Compound	System	Functional	Remark	Average initial-state O 1s BE shift vs. the same atoms in the defect-free cell [eV]
amorphous InGaZnO4	14 O atoms (those within 4 Å of the defect) at an O vacancy holding one H (charge +1; as H on metal; the missing O was bonded to 2 Ga and 1 Zn; nearest metals Ga at 1.8 Å, Zn at 2.0 Å, Ga at 2.8 Å, Zn at 3.2 Å and In at 3.3 Å)	r2SCAN	not checked against measurements; a learned potential made the glass; without the cell's charged background, about 0.2 eV higher per unit of positive charge	0.06